Computed values

| Crystal | Space group | System | Method | Mean Fermi velocity [×10⁵ m/s] |
|---|---|---|---|---|
| Ir3ZrB4 | #176 | relaxed using the r2SCAN functional | r2SCAN | 3.64 |